Calculated properties

* fully dehydroxylated, siloxane-bridged α-quartz SiO₂(0001) following uptake of 3.5 HF/nm² on the clean surface, cell area 1.44 nm²: rev-vdW-DF2//r2SCAN+rVV10 (remark: a rebuilt layer, which a real surface needn't reach) modification-induced vacuum level shift, measured against the potential deep inside the slab -0.36 eV
* amorphous form of InGaZnO₄, O atom (bonded to 2 In and 1 Zn; 2.78 Å from the defect) at interstitial H (charge -1; as H on metal; nearest metals Ga at 1.6 Å, Ga at 2.1 Å, Zn at 3.3 Å, In at 3.3 Å and Ga at 3.3 Å): DFT (r2SCAN) (remark: not checked against measurements; a learned potential made the glass; usually not the lowest form at this charge; without the cell's charged background, about 0.2 eV higher per unit of positive charge; with the core hole its sign may differ) initial-state O 1s binding energy relative to the average for oxygen in the defect-free film -0.53 eV, O 1s BE shift (initial state only, same atom, defective minus pristine) -0.02 eV
* clean ruthenium (0001) surface, reaction Ru(dmbd)(CO)3 → Ru(dmbd)(CO)3* (between the inhibitors; Ru(dmbd)(CO)3 = tricarbonyl(2,3-dimethylbutadiene)ruthenium) at a full inhibitor layer of butanal (bound by butanal → C4H7O* + ½ H2; 3.8 per nm²), less one molecule per cell,, supercell area of 1.57 nm²: optB88-vdW//r2SCAN+rVV10 (remark: not checked against measurements; the inhibitors move aside, over an unknown barrier; the top may be a constrained point on the way into the layer) TS energy relative to separated reactants 0.36 eV, transition-state energy relative to the adsorbed state 1.06 eV
* monoclinic HfO2 (space group P21/c), Cu on Hf's site, charge -1, spin 1, about C1 symmetry, nucleus: O with 1 Cu at 2.12 Å and 3 Hf at 2.13 to 2.23 Å, 2.12 Å from the atom with the most spin: r2SCAN on HSE06 geometries (remark: the ground state is unsure) electric quadrupole interaction constant eQV_zz/h of O-17 -2.85 MHz, Voronoi spin population of the atom 0.105 electrons